When an O atom (bonded to H and C, and to Al of the surface; donating an H bond to O) of intact adsorbed MeOH on hydroxylated α-Al2O3(0001), with 5.1 terminal OH and 5.1 bridging OH per nm² (coverage 0.73 per nm²) is calculated with PBEsol ΔSCF on r2SCAN+rVV10 geometries (remark: a bond of the surface opens), the O 1s binding energy (referenced to the vacuum level of the adsorbate-free surface, calibrated to one measured line) is 540.03 eV and the O 1s chemical shift referenced to the substrate's own O 1s line is 3.52 eV.

We ran r2SCAN ΔSCF on r2SCAN+rVV10 geometries on a surface O atom (bonded to H and Ta, and to Ta of the adsorbate; level with the adsorbate-free surface's top heavy atom) beside the adsorbed product of the step O-H* + O-Ta(NMe2)4* → (O)2Ta(NMe2)3* + HNMe2 (earlier: Ta(NMe2)5 binds at O-H and loses NMe2 as HNMe2) on amorphous Ta2O5 with 4.7 OH per nm² (coverage 0.79 per nm²) (remark: its lab check passed, but had no case like this; one small patch, and a learned potential made the glass; the surface is metastable, as it has a lower form; the product may have lower forms) and found that its O 1s binding energy (referenced to the vacuum level of the adsorbate-free surface, calibrated to one measured line) is 537.07 eV, its O 1s chemical shift referenced to the substrate's own O 1s line is 1.84 eV, its ΔBE_initial(O 1s) vs. substrate peak is 0.75 eV and its final-state relaxation term in BE(O 1s) − BE(substrate O 1s) is 1.09 eV.

We ran HSE06 ΔSCF on r2SCAN+rVV10 geometries on a surface O atom (bonded to H and 2 Hf; donating an H bond to S; 0.4 Å below the adsorbate-free surface's top heavy atom) beside reacted H2S (split into SH (on Hf) and H (on O)) on bare amorphous HfO2 (coverage 0.84 per nm²) (remark: its lab check passed, but had no case like this; one small patch, and a learned potential made the glass; other products may be lower) and found that its O 1s binding energy (referenced to the vacuum level of the adsorbate-free surface, calibrated to one measured line) is 536.97 eV and its O 1s chemical shift referenced to the substrate's own O 1s line is 1.35 eV.

We ran PBEsol ΔSCF on r2SCAN+rVV10 geometries on a surface O atom (bonded to H and Si, and to Zr of the adsorbate; 0.1 Å above the adsorbate-free surface's top heavy atom) beside the adsorbed product of the step O-Zr(NMe2)3* + O → O-Zr(NMe2)2(NMeCH2)* + OH (earlier: Zr(NMe2)4 binds at O-H and loses NMe2 as HNMe2) on α-cristobalite SiO2(101) with 4.9 single silanols per nm² (coverage 0.61 per nm²) (remark: its lab check passed, but had no case like this; the product may have lower forms) and found that its O 1s binding energy (referenced to the vacuum level of the adsorbate-free surface, calibrated to one measured line) is 538.81 eV and its O 1s chemical shift referenced to the substrate's own O 1s line is 0.87 eV.